Calculated properties

Formula; Symmetry; System; Theory; Remark; Result
Ni₂HfSi₂; P4/nmm, tetragonal; -; PET-OMat-S (machine-learned potential); -; bulk modulus 171 GPa
Mo₂TiSiC₄; P3m1, trigonal; (11-20) face, 5.0 Å thick layer; HSE06; doubtful: this k-mesh is coarse for a metal; electron affinity 3.89 eV
Mg2MnI6; -; neutral Mn vacancy in a sheet, 36-atom cell; r2SCAN; -; "net spin moment of the cell 13 μB; largest spin moment on one atom 4.486 μB"
InLa₂Si₂; P4/mbm, tetragonal; germanium at the silicon position, substitution level 1/12; PET-OMAD-S (machine-learned potential); -; substitution energy -0.26 eV
ordered GaP₀.₈As₀.₂; I-4m2, tetragonal; -; MACE-MPA-0 (machine-learned potential); -; "elastic constant C44 51.89 GPa; Poisson's ratio (Hill average) 0.275; Vickers hardness (empirical estimate) 6.296 GPa; longitudinal speed of sound in a polycrystal 5.627 km/s; transverse speed of sound in a polycrystal 3.134 km/s; elastic Debye temperature 374.1 K"
Cr₄Mo; I4/m, tetragonal; (110) face, 9.1 Å thick layer; r2SCAN; -; surface energy 3.65 J/m2
magnesium orthovanadate; R-3m, rhombohedral; -; HSE06; -; "shear modulus (Hill average) 70.10 GPa; Young's modulus (Hill average) 176.8 GPa; elastic constant C11 206.6 GPa; elastic constant C12 67.39 GPa; elastic constant C13 81.72 GPa; elastic constant C33 242.9 GPa"
AuScY₂; Imm2, orthorhombic; (010) face, 10.2 Å thick layer; MS-B86bl; -; density of states within about 0.2 eV of the Fermi level 1.510 states/eV per atom